Computed values

1. Zn3SSe2 (space group P3m1): PBE average volume per atom 27.5 Å³ per atom